crystal	case	method	remark	out-of-plane polar cation–anion displacement in cation layer 7 [Å]	out-of-plane polar cation–anion displacement in cation layer 8 [Å]
short-circuited TaN(111)/Al0.86B0.14N(0001)/TaN(111) capacitor with a wurtzite film and Ta-terminated electrodes	8-cation-plane film, zigzag-chain ordered alloy, rock-salt TaN electrodes strained in-plane to match the film, single domain, plane 1 at the interface that P points away from	r2SCAN+rVV10	not checked against measurements; an interface reacted	0.56	0.53
a shorted capacitor of wurtzite Al0.67Sc0.33N (0001) between Pt(111) electrodes	8 cation planes thick, ordered alloy with zigzag chains of the rarer cation, fcc Pt strained to fit the film, abrupt single-domain model, polarized from bottom to top, with one added N atom in the top electrode, one per 55 Å², neutral cell, planes counted from the interface that the polarization points away from	r2SCAN+rVV10	not checked against measurements	0.52	0.56